h-BN (space group P63/mmc), complex formed by a carbon-for-boron substitution and a carbon-for-boron substitution (C_B–C_B), q = +1, S = 1/2, near-C_2v symmetry, at the experimental lattice constants / r²SCAN on HSE06 geometries / total net spin on boron atoms 0.19 electrons / total net spin on carbon atoms 0.67 electrons / total net spin on nitrogen atoms 0.14 electrons